Simulation summary

compound  symmetry  system  theory  remark  bulk modulus B0 [GPa]  experiment
Ca2LaCuSe4  Cmmm  -  PET-OMAD-S (machine-learned potential)  -  49  -
TaIr2  Fd-3m  on the lattice of TaCo2  SevenNet-l3i5 (machine-learned potential)  -  617  -
TaWNiAl5  Pmm2  -  PBEsol  -  157  -
Na2InBS4  I-4  -  PET-OMAD-S (machine-learned potential)  -  40  -
Kr  Fm-3m  -  vdW-DF3-opt1  -  5  Kr (solid, Fm-3m): bulk modulus = 3.34 GPa (4 K, piston-cylinder compression)
EuIn2  Imma  -  r²SCAN  -  42  -
SrCuZnGe2  I-4m2  -  PET-OMat-S (machine-learned potential)  -  61  -
BeCd6Te7  R3  -  r²SCAN  -  43  -
TaNbAsN  Cm  -  PET-MAD-S 1.6 (machine-learned potential)  -  216  -
Co2MgSi  Fm-3m  -  PET-OMat-S (machine-learned potential)  -  163  -
HfMn2Zn3  P4/mmm  -  HSE06  not the ground state  85  -
RhCuAl4  C2/m  -  MACE-MPA-0 (machine-learned potential)  -  133  -